Calculated properties

We ran r2SCAN+rVV10 on hexagonal HgXe35 (10-10) [No. 187] and found that its specific surface energy is 0.08 J/m2. When tetragonal ordered Hf0.5Ti0.5Al (100) [No. 139] is calculated with r2SCAN meta-GGA, the specific surface energy is 1.68 J/m2. When rhombohedral ordered SnSe0.5S0.5 (10-14) [No. 160] is calculated with r2SCAN+rVV10, the specific surface energy is 0.38 J/m2. When the (010) surface of CsGaSe2 [C2/c] is calculated with r2SCAN meta-GGA, the specific surface energy is 0.10 J/m2. We ran r2SCAN meta-GGA on the (010) surface of CaCdBe(SO4)F4 [Amm2] and found that its specific surface energy is 0.33 J/m2. We ran r2SCAN meta-GGA on the (103) surface of NaCoGa6 [P4/mmm] (no spin) and found that its specific surface energy is 0.84 J/m2. When hexagonal ZrWC2 (20-21) [No. 194] is calculated with r2SCAN meta-GGA, the specific surface energy is 2.86 J/m2. We ran r2SCAN meta-GGA on tetragonal AgMg8Cd7Te16 (112) [No. 81] and found that its specific surface energy is 0.32 J/m2. We ran r2SCAN+rVV10 on the (100) surface of Tl2Cd13Te16 [P-4m2] (remark: may be polar) and found that its specific surface energy is 0.41 J/m2. When the (001) surface of Ni5Cu12O [P-4m2] is calculated with r2SCAN meta-GGA (remark: perhaps lowered by a distortion), the specific surface energy is 1.12 J/m2. We ran r2SCAN meta-GGA on monoclinic Ca2Eu(BO3)2 (20-1) [No. 15] and found that its specific surface energy is 0.66 J/m2. We ran r2SCAN meta-GGA on monoclinic BeSiAsP (221) [No. 9] and found that its specific surface energy is 1.14 J/m2. When cubic Hf3Ni3Sb4 (211) [No. 220] (no spin) is calculated with r2SCAN meta-GGA (remark: may be polar), the specific surface energy is 1.35 J/m2. When tetragonal HfGe7Se16 (100) [No. 81] is calculated with r2SCAN+rVV10, the specific surface energy is 0.48 J/m2. We ran r2SCAN meta-GGA on orthorhombic dicalcium germanate (100) [No. 62] and found that its specific surface energy is 0.98 J/m2. We ran r2SCAN+rVV10 on orthorhombic Ca2MgTeSe2 (001) [No. 71] and found that its specific surface energy is 0.50 J/m2. When rhombohedral Ta4N3 (01-12) [No. 166] is calculated with r2SCAN meta-GGA, the specific surface energy is 2.93 J/m2. We ran r2SCAN+rVV10 on tetragonal Th4Ge3Bi (100) [No. 139] and found that its specific surface energy is 0.94 J/m2. We ran r2SCAN+rVV10 on orthorhombic dirubidium tetrathiomolybdate (111) [No. 62] and found that its specific surface energy is 0.27 J/m2. When hexagonal germanium(II) iodide (10-10) [No. 176] is calculated with r2SCAN+rVV10, the specific surface energy is 0.05 J/m2. When monoclinic Cs5RbPtTe2 (11-2) [No. 6] is calculated with r2SCAN+rVV10, the specific surface energy is 0.30 J/m2. When the (01-12) face of trigonal La2O2(O2) [No. 152] is calculated with r2SCAN meta-GGA, the specific surface energy is 0.89 J/m2. We ran r2SCAN meta-GGA on orthorhombic silver(I) sulfide (110) [No. 19] and found that its specific surface energy is 0.37 J/m2. When the (112) surface of Mg6TiO8 [C2/m] is calculated with r2SCAN meta-GGA, the specific surface energy is 1.03 J/m2. When the (111) surface of Ga4Sb3As [P-43m] is calculated with r2SCAN+rVV10 (remark: may be polar), the specific surface energy is 0.90 J/m2. We ran r2SCAN meta-GGA on cubic TaIr7 (211) [No. 225] and found that its specific surface energy is 3.07 J/m2. We ran r2SCAN meta-GGA on tetragonal KAl(CN2)2 (113) [No. 118] (remark: perhaps lowered by a distortion) and found that its specific surface energy is 0.54 J/m2. We ran r2SCAN+rVV10 on the (101) face of triclinic (CO2)(TeF6) [No. 2] and found that its specific surface energy is 0.09 J/m2. When tetragonal PdAlTe2 (100) [No. 122] is calculated with r2SCAN+rVV10, the specific surface energy is 0.19 J/m2. When the (100) surface of Sc4Ti4WRu6Ir [Fm-3m] is calculated with DFT (PBEsol), the specific surface energy is 2.49 J/m2. We ran r2SCAN meta-GGA on monoclinic Bi8Ge3O18 (100) [No. 9] and found that its specific surface energy is 0.40 J/m2. When hexagonal Ta2Ga2C (10-10) [No. 194] is calculated with r2SCAN meta-GGA, the specific surface energy is 1.71 J/m2.